Simulation summary

| Formula | Space group | System | Functional | Remark | Result | measured |
|---|---|---|---|---|---|---|
| Ga2O3 | Pbcn | (010) surface, 10.0 Å film | HSEsol | - | ionization potential 7.79 eV | - |
| platinum bismuth telluride Pt3Bi4Te2 | No. 157 | bromine incorporated on the tellurium sublattice (BrTe), 1 in every 6 substituted | r2SCAN+SOC | doubtful: it includes the strain energy of another functional's geometry | substitution energy 0.29 eV | - |
| NpOSe | No. 129 | chlorine incorporated on the selenium sublattice (ClSe), 1 in every 8 substituted | r2SCAN | - | total spin magnetic moment of the cell 25 μB; largest local spin magnetic moment μ_spin 2.929 μB | - |
| nickel hydride Ni2H | No. 164 | (10-11) slab, slab thickness = 9.6 Å | HSE12s | doubtful: it includes the strain energy of another functional's geometry | surface energy per unit area -2.00 J/m2 | - |
| copper mercury tin telluride Cu2HgSnTe4 | No. 121 | manganese incorporated on the tin sublattice (MnSn), 1 in every 4 substituted | r2SCAN+rVV10 | doubtful: the moment doesn't fit the electron count, so bands are partly filled on this k-mesh | calculated energy separation between the highest filled and lowest empty states 0.000 eV | - |
| silicon | No. 206 | substitutional germanium (GeSi), 1 in every 64 substituted | M06-SX | doubtful | calculated largest energy gap near the Fermi level 0.210 eV; calculated energy separation between the highest filled and lowest empty states 0.210 eV | undoped Si (BC8, Ia-3): band gap 0.03 eV (direct) |
| indium bismuth selenide InBiSe2 | No. 160 | (11-20) slab, slab thickness = 8.4 Å | HSE06 | - | surface energy per unit area 0.21 J/m2 | - |
| Bi2O2Sr2Te3 | No. 12 | neutral missing tellurium atom (VTe) (4-fold site), 27-atom cell, μi = μi(pure element) | PBEsol | - | formation energy E_f 1.66 eV | - |
| Sc-Ru-Bi compound Sc6RuBi2 | No. 189 | - | BEEF-vdW | - | density of states N(E) averaged over approximately EF ± 0.4 eV 1.045 states/eV per atom | - |
| Cd2SeTe | I-42d | Bi substituting for Te, 1 in 8 | r2SCAN | doubtful | total spin magnetic moment of the cell 0.332 μB; largest local spin magnetic moment μ_spin 0.103 μB | - |
| zirconium tantalum carbide ZrTaC | - | (110) thin film, film thickness ~9 Å, plane indexed on the ordered lattice, Ge replacing the outermost C atoms | N12 | - | density of states N(E) averaged over approximately EF ± 0.2 eV 0.814 states/eV per atom | - |
| CoCuAu4Sn8 | P-1 | - | SOGGA | doubtful: it includes the strain energy of another functional's geometry | formation energy -0.18 eV/atom | - |
| titanium niobium silicide TiNbSi4 | No. 12 | neutral missing titanium atom (VTi), 36-atom cell, μi = μi(pure element) | BEEF-vdW | doubtful: it includes the strain energy of another functional's geometry | formation energy E_f 2.06 eV | - |
| Cd2HgSe2Te | No. 156 | - | PBEsol | - | average volume per atom 30.2 A^3/atom | - |
| Ti-Mo-Ni-Al compound TiMoNi2Al4 | No. 25 | - | LDA | - | density of states N(E) averaged over approximately EF ± 0.4 eV 0.681 states/eV per atom | - |
| Ni-In compound NiIn6 | No. 123 | aluminum incorporated on the indium sublattice (AlIn) (site 3 of 3), 1 in every 24 substituted | BEEF-vdW | doubtful: it includes the strain energy of another functional's geometry | substitution energy 0.07 eV | - |